First-principles data

According to DFT-PBEsol, cubic C (carbon) [Fd-3m, No. 227] (sheared along [-1-12] on (111), cell otherwise free to relax) (remark: past the peak, where the crystal may have given way) has a shear stress (true) at 28.4% applied shear strain of 125.3 GPa.
According to PBE0-D3(BJ)//ωB97X-D3(BJ), gaseous MnCp2 (name: bis(cyclopentadienyl)manganese) (remark: a ground state's spin is unsure) has a VIE of 5.90 eV and an adiabatic ionisation energy of 5.92 eV.